Calculated properties

Bi4As2Se3 (space group P-3m1), interstitial Cu; a hydrogen-like model (on r2SCAN+rVV10's band mass) (remark: a hydrogen-like estimate); donor ionisation energy (E_C − E_D) 0.00 eV; distance of the deepest charge transition level from the closer band edge 0.00 eV
o-Zr3N4, substitutional Te impurity at the Zr site (TeZr); r2SCAN, against HSE06's band edges; donor ionisation energy (E_C − E_D) 1.01 eV; distance of the deepest charge transition level from the closer band edge 0.97 eV